Simulation summary

Within PBEsol on r²SCAN geometries, Ni on Ru's site at the intrinsic stacking fault on (111) in cubic ruthenium metal [Fm-3m] (remark: not checked against measurements) is found to have a ΔE_seg (site adjacent to the fault plane, nearest position, negative = segregation favored) of 0.207 eV and a segregation energy at the lowest-energy site near the fault (negative = bound) of -0.033 eV.

Sn on Si's site at the double Shockley stacking fault (6,2) on (0001) in hexagonal carborundum [P63mc] (4H polytype, Zhdanov numbers counted towards the Si face, charge 0) was studied in PBEsol on rescaled r²SCAN geometries (VASP) (remark: not checked against measurements), where its segregation energy at the site closest to the fault plane (relative to the bulk hexagonal site, negative if bound) equals 0.037 eV and its E_seg (lowest-energy site near the SF vs. bulk h site, negative = bound) equals 0.036 eV.